First-principles data

With PBE0-D3(BJ), we obtain for the gas-phase reaction Sc(EtCp)3 → Sc(EtCp)2 + EtCp a minimum Sc-C distance to the leaving ligand in the reactant of 2.494 angstrom, a r_max(Sc–C), leaving ligand, reactant of 2.660 angstrom, a sum of Wiberg-Mayer bond orders to the leaving ligand of 0.97, an atoms-in-molecules (AIM) charge on the leaving ligand in the reactant of -0.61 e and a vertical bond dissociation energy, electronic energy only of 397 kJ/mol.

Calculations on the gas-phase reaction Sc(C5Me5)3 → Sc(C5Me5)2 + C5Me5 with PBE0-D3(BJ) yield a minimum Sc-C distance to the leaving ligand in the reactant of 2.405 angstrom, a r_max(Sc–C), leaving ligand, reactant of 4.138 angstrom, a sum of Wiberg-Mayer bond orders to the leaving ligand of 0.61, a relaxed force constant of the bond that breaks of 69 N/m, an atoms-in-molecules (AIM) charge on the leaving ligand in the reactant of -0.69 e and a vertical bond dissociation energy, electronic energy only of 318 kJ/mol.